At the BEEF-vdW on rev-vdW-DF2 geometries level, an ordered monolayer of the thiol C11H25NS (R-SH → RS* + H*, R = 11-aminoundecyl, H* on a surface anion) on alpha-phase Al2O3 with a clean exposed (0001) plane (Γ = 2.56 molecules nm⁻², 1/cell) (remark: not checked against measurements) shows a monolayer formation energy per molecule from the uncoated substrate and the vapor (negative values favorable) of -1.98 eV.

At the r2SCAN+rVV10 level, one Pd atom on a freestanding ML h-BN membrane with a double-vacancy (DV) defect (remark: not checked against measurements; leaving the opening costs more) shows a cross-layer diffusion barrier starting at the landing site of 0.77 eV.